Calculated properties

## electron ionization of gaseous Co(CO)2(NO)(NH3) with neutral loss of Co(CO)2(NH3) to leave NO⁺ and 2 free electrons
ωB97M-V//ωB97X-D3(BJ) results
remark: not checked against measurements; far from the other functionals; spin-contaminated
thermochemical threshold energy at 0 K: 11.12 eV

## gas-phase dissociative electron attachment e⁻ + AlHMeCl → AlMeCl + H⁻
PBE0-D3(BJ)//ωB97X-D3(BJ) results
remark: not checked against measurements
thermochemical threshold energy at 0 K: 2.78 eV

## gas-phase dissociative electron attachment e⁻ + RhCp(CO)(PF3) → RhCp(CO) + PF3⁻
PBE0-D3(BJ)//ωB97X-D3(BJ) results
remark: not checked against measurements; a ground state's spin is unsure
thermochemical threshold energy at 0 K: 2.66 eV

## gas-phase dissociative ionization e⁻ + Al(OiPr) → Al⁺ + OiPr + 2 e⁻
ωB97M-V//ωB97X-D3(BJ) results
remark: not checked against measurements
thermochemical threshold energy at 0 K: 10.80 eV

## gas-phase negative ion formation via e⁻ + CHFClI → CFClI⁻ + H
CCSD(T)//ωB97X-D3(BJ) results
remark: not checked against measurements
thermochemical threshold energy at 0 K: 1.73 eV

## gas-phase ion-pair dissociation e⁻ + HfH2Cl → HfHCl⁺ + H⁻ + e⁻
r2SCAN-D4//ωB97X-D3(BJ) results
remark: not checked against measurements
thermochemical threshold energy at 0 K: 9.64 eV

## gas-phase ion-pair dissociation e⁻ + FeBr2(CO)2 → FeBr(CO)2⁺ + Br⁻ + e⁻
B2GP-PLYP-D3(BJ)//ωB97X-D3(BJ) results
remark: not checked against measurements
thermochemical threshold energy at 0 K: 7.27 eV

## gas-phase dissociative electron attachment e⁻ + HNEtMe → CH2NHMe + CH3⁻, parent molecule: ethylmethylamine
ωB97M-V//ωB97X-D3(BJ) results
remark: not checked against measurements
thermochemical threshold energy at 0 K: 3.39 eV